Computed values

fcc Cu Σ13 (510)[001] symmetric tilt grain boundary containing In, substituting on the most compressed Cu site, one solute atom per 0.98 nm² | r2SCAN (remark: this method missed its lab check) | segregation energy from a substitutional site in bulk Cu (negative if bound) 0.50 eV